NNiTi$_3$ in No. 63, lattice parameters set to Zr$_3$NiN values by DFT-PBEsol → minimum optical phonon frequency ω$_{min}$ at the Γ point (imaginary modes negative) 91.30 cm⁻¹
Co3In2Ge in Cmmm by PET-OMat-S (machine-learned potential) → minimum optical phonon frequency ω$_{min}$ at the Γ point (imaginary modes negative) 70.51 cm⁻¹
AlGaO$_2$ in No. 166, +2.4% [1$\bar{1}$00] uniaxial strain, lateral dimensions fixed by PET-MAD-S 1.6 (machine-learned potential) → minimum optical phonon frequency ω$_{min}$ at the Γ point (imaginary modes negative) 137.6 cm⁻¹
LiPPd in No. 216 by HSE12s → minimum optical phonon frequency ω$_{min}$ at the Γ point (imaginary modes negative) 214.6 cm⁻¹
AlCMo$_2$ in No. 194, lattice parameters set to Ta$_2$AlC values by DFT-r2SCAN → minimum optical phonon frequency ω$_{min}$ at the Γ point (imaginary modes negative) 65.09 cm⁻¹
MgO$_4$Ti$_2$ in No. 227, +3% biaxial strain in (110), no Poisson relaxation by DFT-PBEsol → minimum optical phonon frequency ω$_{min}$ at the Γ point (imaginary modes negative) 178.1 cm⁻¹
Cs$_4$Pt$_2$S$_2$SeTe in No. 8 by DFT-PBEsol → minimum optical phonon frequency ω$_{min}$ at the Γ point (imaginary modes negative) 34.96 cm⁻¹
Cd$_2$S$_4$Si in No. 121, ε_[100] = +3%, uniaxial by DFT-r2SCAN → minimum optical phonon frequency ω$_{min}$ at the Γ point (imaginary modes negative) 61.98 cm⁻¹, mean electronic dielectric constant ε$_∞$ 4.849, direction-averaged n(0) 2.202
Na$_2$PS$_4$Tl in No. 121 by DFT-PBEsol (remark: doubtful) → minimum optical phonon frequency ω$_{min}$ at the Γ point (imaginary modes negative) 37.31 cm⁻¹
AlCuMg$_2$Se$_4$ in No. 121, +3% biaxial strain in (100), no Poisson relaxation by DFT-r2SCAN → minimum optical phonon frequency ω$_{min}$ at the Γ point (imaginary modes negative) 70.22 cm⁻¹
At$_3$Ga$_2$ in No. 141, (110) biaxial strain, ε = -0.75% by DFT-r2SCAN → minimum optical phonon frequency ω$_{min}$ at the Γ point (imaginary modes negative) -45.68 cm⁻¹
CuSn$_4$ in No. 68 by PET-MAD-S 1.6 (machine-learned potential) (remark: doubtful) → minimum optical phonon frequency ω$_{min}$ at the Γ point (imaginary modes negative) 27.27 cm⁻¹
Bi$_2$O$_2$Te in No. 139, (001) biaxial strain, ε = -1.6% by DFT-PBEsol → minimum optical phonon frequency ω$_{min}$ at the Γ point (imaginary modes negative) 60.44 cm⁻¹
CuGa$_2$Pt in No. 119 by DFT-r2SCAN → minimum optical phonon frequency ω$_{min}$ at the Γ point (imaginary modes negative) 98.21 cm⁻¹
GeMgO$_3$ in No. 12 by PET-MAD-S 1.6 (machine-learned potential) → minimum optical phonon frequency ω$_{min}$ at the Γ point (imaginary modes negative) 108.1 cm⁻¹, orientation-averaged phonon thermal conductivity at room temperature 21.01 W m-1 K-1, Tr(κ$_L$)/3 at room temperature with zero isotopic mass variance 21.86 W m-1 K-1
TiRhAg2 in I4/mmm, at 4.5 GPa by MACE-MPA-0 (machine-learned potential) → minimum optical phonon frequency ω$_{min}$ at the Γ point (imaginary modes negative) 116.0 cm⁻¹
La$_3$NOS$_2$ in No. 12 by DFT-r2SCAN → minimum optical phonon frequency ω$_{min}$ at the Γ point (imaginary modes negative) 62.49 cm⁻¹, mean electronic dielectric constant ε$_∞$ 5.592, direction-averaged n(0) 2.365
As$_3$Ga$_2$In in No. 119 by DFT-PBEsol → minimum optical phonon frequency ω$_{min}$ at the Γ point (imaginary modes negative) 54.91 cm⁻¹, orientation-averaged phonon thermal conductivity at room temperature 16.99 W m-1 K-1, in-plane (⊥ c) lattice thermal conductivity at room temperature 18.28 W m-1 K-1, c-axis phonon thermal conductivity κ$_{ph}$ at room temperature 14.40 W m-1 K-1, Tr(κ$_L$)/3 at room temperature with zero isotopic mass variance 17.12 W m-1 K-1
CuHfNi$_3$Zn in No. 160 by DFT-r2SCAN → minimum optical phonon frequency ω$_{min}$ at the Γ point (imaginary modes negative) 81.45 cm⁻¹
FrRb2TaO4 in I-42m by PET-MAD-S 1.6 (machine-learned potential) → minimum optical phonon frequency ω$_{min}$ at the Γ point (imaginary modes negative) -41.09 cm⁻¹
Cr$_2$Pt in No. 227 by DFT-r2SCAN → minimum optical phonon frequency ω$_{min}$ at the Γ point (imaginary modes negative) 86.17 cm⁻¹
KMg4SbBi2 in P4/mmm, +1.6% uniaxial strain along [001] by PET-OMAD-S (machine-learned potential) → minimum optical phonon frequency ω$_{min}$ at the Γ point (imaginary modes negative) 42.61 cm⁻¹
GaNb$_2$ in No. 139 by DFT-HSE06 → minimum optical phonon frequency ω$_{min}$ at the Γ point (imaginary modes negative) 175.3 cm⁻¹
InMn in No. 191 by DFT-HSE06 → minimum optical phonon frequency ω$_{min}$ at the Γ point (imaginary modes negative) 51.03 cm⁻¹
delafossite CuLaO$_2$ in No. 166, +2.4% biaxial strain in (0001), no Poisson relaxation by PET-OMAD-S (machine-learned potential) → minimum optical phonon frequency ω$_{min}$ at the Γ point (imaginary modes negative) 48.39 cm⁻¹
As$_5$In$_6$P in No. 156 by DFT-PBEsol → minimum optical phonon frequency ω$_{min}$ at the Γ point (imaginary modes negative) 27.63 cm⁻¹, orientation-averaged phonon thermal conductivity at room temperature 18.96 W m-1 K-1, in-plane (⊥ c) lattice thermal conductivity at room temperature 19.88 W m-1 K-1, Tr(κ$_L$)/3 at room temperature with zero isotopic mass variance 18.99 W m-1 K-1
In4N3As in P3m1, -3.6% uniaxial strain along [0001] by DFT-r2SCAN → minimum optical phonon frequency ω$_{min}$ at the Γ point (imaginary modes negative) 33.20 cm⁻¹
CdP$_4$Zn in No. 7 by DFT-PBEsol → minimum optical phonon frequency ω$_{min}$ at the Γ point (imaginary modes negative) 65.90 cm⁻¹, mean electronic dielectric constant ε$_∞$ 10.27, direction-averaged n(0) 3.204
CsF$_6$Os in No. 148, ε_[1$\bar{1}$00] = -1.5%, uniaxial by PET-OMat-S (machine-learned potential) → minimum optical phonon frequency ω$_{min}$ at the Γ point (imaginary modes negative) 46.18 cm⁻¹
Ba$_2$BiLaO$_6$ in No. 225 by DFT-PBEsol → minimum optical phonon frequency ω$_{min}$ at the Γ point (imaginary modes negative) -149.0 cm⁻¹
Cl$_6$CsNaSr$_2$ in No. 146 by PET-OMAD-S (machine-learned potential) → minimum optical phonon frequency ω$_{min}$ at the Γ point (imaginary modes negative) 31.78 cm⁻¹
InO$_4$Ta in No. 216 by B3LYP → minimum optical phonon frequency ω$_{min}$ at the Γ point (imaginary modes negative) 37.07 cm⁻¹